Simulation summary

Calculations on a carbon–scandium defect pair (CSi–ScSi) in 4H-SiC (4H polytype, charge 0, spin 1/2, on the hexagonal site of Si and the quasi-cubic site of Si, about Cs symmetry, nucleus: Si with 4 C at 1.87 to 1.89 Å, 1.87 Å from the atom with the most spin) with DD-PBE0 on HSE06 geometries (remark: the isotropic part lacks core polarization) yield a ²⁹Si isotropic hyperfine coupling constant of 27.1 MHz and an anisotropic part b of the silicon-29 hyperfine interaction (where A∥ = a + 2b) of 0.54 MHz. Calculations on a gold–lithium defect pair ($\mathrm{Au_{Si}}$–$\mathrm{Li_{i}}$) in diamond cubic Si (charge +1, spin 3/2, about C3v symmetry, nucleus: Si with 4 Si at 2.36 Å, 5.96 Å from the atom with the most spin, mean of 6 alike) with DD-PBE0 on HSE06 geometries (remark: the ground state is unsure; the isotropic part lacks core polarization) yield a ²⁹Si isotropic hyperfine coupling constant of -5.50 MHz and an anisotropic part b of the silicon-29 hyperfine interaction (where A∥ = a + 2b) of -1.52 MHz. With DD-PBE0 on HSE06 geometries, we obtain for a silicon–zinc defect pair (SiAs–ZnGa) in cubic GaAs (charge -1, spin 1/2, about C3v symmetry, nucleus: Si with 3 Ga at 2.38 Å and 1 Zn at 2.55 Å, part of the defect and with the most spin) (remark: the isotropic part lacks core polarization) a ²⁹Si isotropic hyperfine coupling constant of -33.0 MHz and an anisotropic part b of the silicon-29 hyperfine interaction (where A∥ = a + 2b) of -40.7 MHz. Calculations on a silver substitutional on silicon (AgSi) in β-Si$_3$N$_4$ in P6$_3$/m (charge -2, spin 1/2, about Cs symmetry, nucleus: Si with 4 N at 1.66 to 1.75 Å, 3.13 Å from the atom with the most spin) with hybrid DFT (HSE06) (remark: the isotropic part lacks core polarization) yield a ²⁹Si isotropic hyperfine coupling constant of 13.2 MHz and an anisotropic part b of the silicon-29 hyperfine interaction (where A∥ = a + 2b) of -1.35 MHz. Calculations on zinc at an interstitial site ($\mathrm{Zn_{i}}$) in zinc-blende Si$_{0.5}$Ge$_{0.5}$ (an ordered alloy, charge +1, spin 1/2, about Td symmetry, nucleus: Si with 4 Ge at 2.40 Å, 9.91 Å from the atom with the most spin, mean of 12 alike) with DD-PBE0 on HSE06 geometries (remark: the isotropic part lacks core polarization) yield a ²⁹Si isotropic hyperfine coupling constant of -3.38 MHz and an anisotropic part b of the silicon-29 hyperfine interaction (where A∥ = a + 2b) of -0.40 MHz. Calculations on a silicon–silicon defect pair (SiHf–SiHf) in o-HfO$_2$ in Pca2$_1$ (charge +1, spin 1/2, about C1 symmetry, nucleus: Si with 5 O at 1.69 to 1.81 Å, part of the defect, 1.81 Å from the atom with the most spin) with DD-PBE0 on HSE06 geometries (remark: a lower, rearranged state exists; the electron may be partly the host's own; the isotropic part lacks core polarization) yield a ²⁹Si isotropic hyperfine coupling constant of 31.3 MHz and an anisotropic part b of the silicon-29 hyperfine interaction (where A∥ = a + 2b) of -0.46 MHz. Calculations on B on Si's site next to N on O's site in Si2N2O in Cmc21 (charge -1, spin 1/2, about C1 symmetry, nucleus: Si with 4 N at 1.69 to 1.75 Å, 1.69 Å from the atom with the most spin) with PBEsol on HSE06 geometries (remark: the isotropic part lacks core polarization) yield a ²⁹Si isotropic hyperfine coupling constant of 30.2 MHz and an anisotropic part b of the silicon-29 hyperfine interaction (where A∥ = a + 2b) of -1.86 MHz. With PBEsol on HSE06 geometries, we obtain for N on O's site next to interstitial Li in α-quartz SiO2 in P3221 (charge +1, spin 1/2, about C1 symmetry, nucleus: Si with 3 O at 1.60 to 1.61 Å and 1 N at 1.73 Å, 1.73 Å from the atom with the most spin) (remark: the isotropic part lacks core polarization) a ²⁹Si isotropic hyperfine coupling constant of 31.2 MHz and an anisotropic part b of the silicon-29 hyperfine interaction (where A∥ = a + 2b) of -0.53 MHz. Calculations on an aluminum–boron defect pair (AlSi–BSi) in tetragonal HfSiO$_4$ in I4$_1$/amd (charge -1, spin 1/2, about Cs symmetry, nucleus: Si with 4 O at 1.63 to 1.64 Å, 4.15 Å from the atom with the most spin) with r²SCAN on HSE06 geometries (remark: the isotropic part lacks core polarization) yield a ²⁹Si isotropic hyperfine coupling constant of 0.81 MHz and an anisotropic part b of the silicon-29 hyperfine interaction (where A∥ = a + 2b) of -0.16 MHz. Calculations on an oxygen–silicon divacancy (VO–VSi) in tetragonal ZrSiO$_4$ in I4$_1$/amd (charge -1, spin 1/2, about C1 symmetry, nucleus: Si with 4 O at 1.62 to 1.63 Å, 3.74 Å from the atom with the most spin) with DD-PBE0 on HSE06 geometries (remark: this charge is never the stable one; the isotropic part lacks core polarization) yield a ²⁹Si isotropic hyperfine coupling constant of -24.6 MHz and an anisotropic part b of the silicon-29 hyperfine interaction (where A∥ = a + 2b) of -2.74 MHz. With r²SCAN on HSE06 geometries, we obtain for an iron–silicon defect pair (FeGa–SiGa) in wurtzite GaN (charge +1, spin 5/2, about C1 symmetry, nucleus: Si with 4 N at 1.77 to 1.79 Å, part of the defect, 3.18 Å from the atom with the most spin) (remark: the isotropic part lacks core polarization) a ²⁹Si isotropic hyperfine coupling constant of -2.33 MHz and an anisotropic part b of the silicon-29 hyperfine interaction (where A∥ = a + 2b) of -0.46 MHz.